MoVZnO₄ [C2/c] | r2SCAN+U | electrons per atom (filled shells, Zn 3d): 9.9 | band centre from the valence band top (filled shells, Zn 3d): -6.15 eV | electrons per atom (filled shells, V 3d): 3.1 | band centre from the valence band top (filled shells, V 3d): -2.51 eV | electrons per atom (filled shells, Mo 4d): 4.1 | band centre from the valence band top (filled shells, Mo 4d): -3.45 eV
Sm2Co3Ga9 [Cmcm] | DFT-r2SCAN | electrons per atom (filled shells, Sm 5d): 2.5 | band centre from the Fermi level (filled shells, Sm 5d): -2.72 eV | electrons per atom (filled shells, Co 3d): 8.0 | band centre from the Fermi level (filled shells, Co 3d): -1.39 eV | electrons per atom (filled shells, Ga 4s): 1.0 | band centre from the Fermi level (filled shells, Ga 4s): -6.53 eV
K4Au8Ga [C2/m] | DFT-r2SCAN | electrons per atom (filled shells, Ga 4p): 2.6 | band centre from the Fermi level (filled shells, Ga 4p): -2.65 eV
LuBaHO₂ [P3₂21] | DFT-r2SCAN | electrons per atom (filled shells, Ba 5p): 5.9 | band centre from the valence band top (filled shells, Ba 5p): -11.35 eV | electrons per atom (filled shells, Lu 5d): 1.5 | band centre from the valence band top (filled shells, Lu 5d): -2.23 eV | electrons per atom (filled shells, Lu 4f): 14 | band centre from the valence band top (filled shells, Lu 4f): -1.75 eV
Ag₃TeSe₃Cl [R3m] | r2SCAN+rVV10 | electrons per atom (filled shells, Ag 4d): 9.8 | band centre from the valence band top (filled shells, Ag 4d): -3.38 eV | electrons per atom (filled shells, Te 5s): 1.8 | band centre from the valence band top (filled shells, Te 5s): -12.40 eV | electrons per atom (filled shells, Te 5p): 3.4 | electrons per atom (filled shells, Se 4p): 4.6
In₅Rh₂Hf₄ [P2/m] | DFT-r2SCAN | electrons per atom (filled shells, Hf 5d): 3.0 | band centre from the Fermi level (filled shells, Hf 5d): -2.54 eV | electrons per atom (filled shells, Rh 4d): 8.2 | band centre from the Fermi level (filled shells, Rh 4d): -3.38 eV | electrons per atom (filled shells, In 5s): 1.1 | band centre from the Fermi level (filled shells, In 5s): -5.99 eV
Rh₃Sr₂Si [R3̄m] | DFT-r2SCAN | electrons per atom (filled shells, Rh 4d): 8.7 | band centre from the Fermi level (filled shells, Rh 4d): -2.05 eV | electrons per atom (filled shells, Si 3p): 3.1 | band centre from the Fermi level (filled shells, Si 3p): -3.23 eV
CrSn₃P₆O₂₄ [R3] | DFT-r2SCAN | electrons per atom (filled shells, P 3p): 1.0 | band centre from the valence band top (filled shells, P 3p): -5.02 eV | electrons per atom (filled shells, O 2p): 5.0 | band centre from the valence band top (filled shells, O 2p): -2.76 eV
BiSr₃O₆ [P2₁/c] | DFT-r2SCAN | electrons per atom (filled shells, Bi 6s): 1.0 | band centre from the Fermi level (filled shells, Bi 6s): -7.82 eV | electrons per atom (filled shells, Bi 6p): 1.1 | band centre from the Fermi level (filled shells, Bi 6p): -3.21 eV | electrons per atom (filled shells, O 2p): 5.1 | band centre from the Fermi level (filled shells, O 2p): -1.23 eV
Sc₄BCl₆ [Pbam] | DFT-r2SCAN | electrons per atom (filled shells, Sc 3d): 1.6 | band centre from the Fermi level (filled shells, Sc 3d): -3.25 eV | electrons per atom (filled shells, B 2p): 2.9 | band centre from the Fermi level (filled shells, B 2p): -1.65 eV | electrons per atom (filled shells, Cl 3p): 5.4 | band centre from the Fermi level (filled shells, Cl 3p): -5.61 eV
Pt₄Pd₂Sb [P1] | DFT-r2SCAN | electrons per atom (filled shells, Pd 4d): 9.3 | band centre from the Fermi level (filled shells, Pd 4d): -2.76 eV | electrons per atom (filled shells, Pt 5d): 9.0 | band centre from the Fermi level (filled shells, Pt 5d): -3.20 eV | electrons per atom (filled shells, Sb 5s): 1.6 | band centre from the Fermi level (filled shells, Sb 5s): -10.59 eV
Au₃AgLa₄ [Pm] | DFT-r2SCAN | electrons per atom (filled shells, La 5d): 2.2 | band centre from the Fermi level (filled shells, La 5d): -2.03 eV | electrons per atom (filled shells, La 4f): 0.1 | band centre from the Fermi level (filled shells, La 4f): -2.13 eV | electrons per atom (filled shells, Ag 4d): 9.7 | band centre from the Fermi level (filled shells, Ag 4d): -5.33 eV
CuLa₆Se₅ [C2/m] | r2SCAN+rVV10 | electrons per atom (filled shells, La 5d): 2.2 | band centre from the Fermi level (filled shells, La 5d): -2.71 eV | electrons per atom (filled shells, La 4f): 0.2 | band centre from the Fermi level (filled shells, La 4f): -2.47 eV | electrons per atom (filled shells, Cu 3d): 9.6 | band centre from the Fermi level (filled shells, Cu 3d): -3.18 eV
ThBaN₂ [P6₃/mmc] | DFT-r2SCAN | electrons per atom (filled shells, Ba 5p): 5.9 | band centre from the valence band top (filled shells, Ba 5p): -12.78 eV | electrons per atom (filled shells, Th 6d): 1.9 | band centre from the valence band top (filled shells, Th 6d): -2.04 eV | electrons per atom (filled shells, Th 5f): 0.6 | band centre from the valence band top (filled shells, Th 5f): -1.26 eV
Sr2Sn(OH)8 [P21/c] | r2SCAN+rVV10 | electrons per atom (filled shells, Sn 5s): 0.7 | band centre from the valence band top (filled shells, Sn 5s): -6.50 eV | electrons per atom (filled shells, Sn 5p): 1.0 | band centre from the valence band top (filled shells, Sn 5p): -3.97 eV | electrons per atom (filled shells, O 2p): 5.1 | band centre from the valence band top (filled shells, O 2p): -2.04 eV
Nb12PtGa3 [Pmmm] | DFT-r2SCAN | electrons per atom (filled shells, Ga 4p): 2.3 | band centre from the Fermi level (filled shells, Ga 4p): -2.75 eV
EuI₃O₉ [P2₁/c] | DFT-r2SCAN | electrons per atom (filled shells, O 2p): 4.9 | band centre from the valence band top (filled shells, O 2p): -2.25 eV
As₂Te₂S [R3̄m] | r2SCAN+rVV10 | electrons per atom (filled shells, As 4s): 1.9 | band centre from the valence band top (filled shells, As 4s): -10.40 eV | electrons per atom (filled shells, As 4p): 2.9 | electrons per atom (filled shells, Te 5s): 1.9 | band centre from the valence band top (filled shells, Te 5s): -11.05 eV | electrons per atom (filled shells, Te 5p): 4.1
GaPdIrSc [F4̄3m] | DFT-r2SCAN | electrons per atom (filled shells, Sc 3d): 1.8 | band centre from the Fermi level (filled shells, Sc 3d): -3.06 eV | electrons per atom (filled shells, Ir 5d): 8.1 | band centre from the Fermi level (filled shells, Ir 5d): -2.87 eV | electrons per atom (filled shells, Pd 4d): 9.3 | band centre from the Fermi level (filled shells, Pd 4d): -3.80 eV
AlGa₃Zn [P1̄] | DFT-r2SCAN | electrons per atom (filled shells, Zn 3d): 9.9 | band centre from the Fermi level (filled shells, Zn 3d): -7.83 eV | electrons per atom (filled shells, Ga 4s): 1.2 | band centre from the Fermi level (filled shells, Ga 4s): -5.87 eV | electrons per atom (filled shells, Ga 4p): 2.1 | band centre from the Fermi level (filled shells, Ga 4p): -4.07 eV
Ni₉Mg₂Y [R3̄m] | DFT-r2SCAN | electrons per atom (filled shells, Y 4d): 2.4 | band centre from the Fermi level (filled shells, Y 4d): -2.91 eV | electrons per atom (filled shells, Ni 3d): 8.9 | band centre from the Fermi level (filled shells, Ni 3d): -1.96 eV
Ag₁₂Sr [I4/mmm] | DFT-r2SCAN | electrons per atom (filled shells, Ag 4d): 9.9 | band centre from the Fermi level (filled shells, Ag 4d): -4.77 eV
Hf6AuGa [Pm-3] | DFT-r2SCAN | electrons per atom (filled shells, Ga 4p): 2.5 | band centre from the Fermi level (filled shells, Ga 4p): -2.56 eV
InTiZr₂O [P4/mmm] | DFT-r2SCAN | electrons per atom (filled shells, In 5p): 2.5 | band centre from the Fermi level (filled shells, In 5p): -2.63 eV | electrons per atom (filled shells, O 2p): 4.8 | band centre from the Fermi level (filled shells, O 2p): -7.52 eV
La2Pd3Si2 [C2/m] | DFT-r2SCAN | electrons per atom (filled shells, Si 3p): 2.8 | band centre from the Fermi level (filled shells, Si 3p): -3.02 eV
Li2Pb9(P4O13)2(P2O7)2 [P-1] | DFT-r2SCAN | electrons per atom (filled shells, O 2p): 5.0 | band centre from the valence band top (filled shells, O 2p): -3.03 eV
Zn₂Rh₉Fe [P4/mmm] | DFT-r2SCAN | electrons per atom (filled shells, Fe 3d): 6.4 | band centre from the Fermi level (filled shells, Fe 3d): -3.60 eV | electrons per atom (filled shells, Rh 4d): 8.3 | band centre from the Fermi level (filled shells, Rh 4d): -2.66 eV | electrons per atom (filled shells, Zn 3d): 10 | band centre from the Fermi level (filled shells, Zn 3d): -7.10 eV
CoTh₂Si₂ [C2/m] | DFT-r2SCAN | electrons per atom (filled shells, Th 6d): 2.9 | band centre from the Fermi level (filled shells, Th 6d): -2.34 eV | electrons per atom (filled shells, Th 5f): 0.5 | band centre from the Fermi level (filled shells, Th 5f): -1.56 eV | electrons per atom (filled shells, Co 3d): 7.9 | band centre from the Fermi level (filled shells, Co 3d): -1.79 eV
K2Zr(OH)6 [R-3] | DFT-r2SCAN | electrons per atom (filled shells, H 1s): 0.3 | band centre from the valence band top (filled shells, H 1s): -4.63 eV
MnCr2V3(PO4)6 [P1] | r2SCAN+U | electrons per atom (filled shells, Mn 3d): 5.1 | band centre from the valence band top (filled shells, Mn 3d): -1.92 eV | electrons per atom (filled shells, Cr 3d): 4.0 | band centre from the valence band top (filled shells, Cr 3d): -4.02 eV | electrons per atom (filled shells, V 3d): 3.0 | band centre from the valence band top (filled shells, V 3d): -3.05 eV
Mg5In8Sn [I-4] | DFT-r2SCAN | electrons per atom (filled shells, In 5s): 1.4 | band centre from the Fermi level (filled shells, In 5s): -5.30 eV | electrons per atom (filled shells, In 5p): 2.4 | band centre from the Fermi level (filled shells, In 5p): -2.86 eV | electrons per atom (filled shells, Sn 5s): 1.6 | band centre from the Fermi level (filled shells, Sn 5s): -6.55 eV
C6H2O2Br4 [P21/c] | r2SCAN+rVV10 | electrons per atom (filled shells, C 2p): 2.5 | band centre from the valence band top (filled shells, C 2p): -5.70 eV | electrons per atom (filled shells, H 1s): 0.4 | band centre from the valence band top (filled shells, H 1s): -8.81 eV | electrons per atom (filled shells, O 2p): 4.6 | band centre from the valence band top (filled shells, O 2p): -5.67 eV